Calculated properties

[AFQMC on the volume (against r2SCAN)] chalcopyrite CuBSe2: volume correction ΔV/V from AFQMC = -0.8 %
[AFQMC on the volume (against r2SCAN)] cubic perovskite PbZrO3: volume correction ΔV/V from AFQMC = -1.3 %